crystal; space group; method; formation enthalpy [eV/atom]; experiment
CeAgOTe; P4/nmm, #129; DFT (r2SCAN); -2.0; -
orthorhombic CrVO4; Cmcm; r2SCAN+U; -2.4; -
Er3Ru4Si12; Cmce, #64; DFT (r2SCAN); -0.7; -
Mg2FeRh5B2; P4/mbm, #127; DFT (r2SCAN); -0.6; -
TlCu6O8I; Fm-3m, #225; DFT (r2SCAN); -0.7; -
Y6IrCl10; P-1, #2; r2SCAN+rVV10; -2.3; -
Ta2WFe; P4/mmm, #123; DFT (r2SCAN); 0.0; -
LaAl4; I4/mmm, #139; DFT (r2SCAN); -0.4; LaAl4 (phase not stated): formation enthalpy = -42.2 kcal/mol (298 K)